Computed values

Zn2Tl3F7 (I4/mmm, #139) by DFT-r2SCAN → density 7.76 g/cm³, energy above competing phases 0 meV/atom, cohesive energy 3.53 eV/atom
ordered Ta0.4Nb0.6As0.4P0.6 (P63/mmc, #194) by DFT-r2SCAN → density 8.88 g/cm³, energy above competing phases 33 meV/atom, cohesive energy 6.03 eV/atom, states at Fermi level 0.27 per eV per atom
V3Cr2Al3O12 (R3, #146) by r2SCAN+U → density 4.67 g/cm³, energy above competing phases 19 meV/atom
VKO3 (C2/c, #15) by r2SCAN+U → density 2.70 g/cm³, energy above competing phases 6 meV/atom [experiment: VKO3 (orthorhombic, Pbcm): density 2.848 g/cm³ (calculated from measured cell, X-ray density)]